{"formula": "MnZn12", "sg": "Im-3, no. 204", "xc": "PET-OMat-S (machine-learned potential)", "lowest ω_opt(Γ) (< 0 if imaginary) [1/cm]": 55.12}
{"formula": "MgTaPd6", "sg": "P4/mmm, no. 123", "xc": "HISS", "lowest ω_opt(Γ) (< 0 if imaginary) [1/cm]": 99.38}
{"formula": "Cu2SnSiP4", "sg": "I-4", "xc": "DFT-PBEsol", "lowest ω_opt(Γ) (< 0 if imaginary) [1/cm]": 91.68}
{"formula": "ZnGa3AsTe4", "sg": "P1, no. 1", "xc": "PET-OMAD-S (machine-learned potential)", "lowest ω_opt(Γ) (< 0 if imaginary) [1/cm]": 42.09}
{"formula": "RbCoO6Cl", "sg": "P312, no. 149", "xc": "DFT-PBEsol", "lowest ω_opt(Γ) (< 0 if imaginary) [1/cm]": 68.35}
{"formula": "ZrFe2In", "sg": "P4/mmm, no. 123", "xc": "DFT (LDA)", "lowest ω_opt(Γ) (< 0 if imaginary) [1/cm]": 133.3}
{"formula": "Ir8Li3HgGe4", "sg": "I4/mmm, no. 139", "xc": "DFT-PBEsol", "lowest ω_opt(Γ) (< 0 if imaginary) [1/cm]": 64.25}
{"formula": "FeCo2Pt5Ni2", "sg": "P2/m, no. 10", "xc": "DFT-r2SCAN", "lowest ω_opt(Γ) (< 0 if imaginary) [1/cm]": 47.10}
{"formula": "InGa5P6", "sg": "Pmm2", "xc": "PET-OMat-S (machine-learned potential)", "lowest ω_opt(Γ) (< 0 if imaginary) [1/cm]": 59.31}
{"formula": "Mg2HfAsO6", "sg": "R3, no. 146", "xc": "SevenNet-0 (machine-learned potential)", "lowest ω_opt(Γ) (< 0 if imaginary) [1/cm]": 142.6}
{"formula": "ZnV2Se4", "sg": "C2/m, no. 12", "xc": "PET-OMat-S (machine-learned potential)", "lowest ω_opt(Γ) (< 0 if imaginary) [1/cm]": 51.30}
{"formula": "Pd3Al", "sg": "I4/mmm", "xc": "PET-MAD-S 1.6 (machine-learned potential)", "lowest ω_opt(Γ) (< 0 if imaginary) [1/cm]": 135.9}
{"formula": "PtAg2Sn4", "sg": "C2/m, no. 12", "xc": "PET-OMat-S (machine-learned potential)", "lowest ω_opt(Γ) (< 0 if imaginary) [1/cm]": 45.64}
{"formula": "KVCl6", "sg": "F-43m, no. 216", "xc": "SevenNet-0 (machine-learned potential)", "lowest ω_opt(Γ) (< 0 if imaginary) [1/cm]": 19.44}
{"formula": "Na2MnS2", "sg": "Ibam, no. 72", "xc": "DFT-r2SCAN", "remark": "not the ground state", "lowest ω_opt(Γ) (< 0 if imaginary) [1/cm]": 43.48}
{"formula": "C14H8N2", "sg": "P21, no. 4", "xc": "rVV10", "remark": "doubtful: this method may have relaxed the cell to another structure than the given one", "lowest ω_opt(Γ) (< 0 if imaginary) [1/cm]": 17.28}
{"formula": "CaMn2O3", "sg": "Cmmm", "xc": "DFT-PBEsol", "lowest ω_opt(Γ) (< 0 if imaginary) [1/cm]": 143.8}
{"formula": "InAlAs2", "sg": "P3m1", "xc": "DFT (LDA)", "lowest ω_opt(Γ) (< 0 if imaginary) [1/cm]": 51.59}
{"formula": "Au3TeO3F3", "sg": "R3, no. 146", "xc": "DFT-PBEsol", "lowest ω_opt(Γ) (< 0 if imaginary) [1/cm]": -121.0}
{"formula": "Ga5N4P", "sg": "R3m", "xc": "PET-MAD-S 1.6 (machine-learned potential)", "lowest ω_opt(Γ) (< 0 if imaginary) [1/cm]": 68.87}
{"formula": "Mg3CuO4", "sg": "R-3m, no. 166", "xc": "MACE-MPA-0 (machine-learned potential)", "lowest ω_opt(Γ) (< 0 if imaginary) [1/cm]": -93.56}
{"formula": "MnCu3Te2Se2", "sg": "Cmm2, no. 35", "xc": "DFT-r2SCAN", "lowest ω_opt(Γ) (< 0 if imaginary) [1/cm]": 61.17}
{"formula": "AgAu2In", "sg": "Cmc21, no. 36", "xc": "SevenNet-0 (machine-learned potential)", "remark": "doubtful: it relaxed to a cell whose proportions differ from the given one's by over 8%", "lowest ω_opt(Γ) (< 0 if imaginary) [1/cm]": 17.01}
{"formula": "LiMgAg2Au3", "sg": "C2", "xc": "DFT-PBEsol", "lowest ω_opt(Γ) (< 0 if imaginary) [1/cm]": 45.29}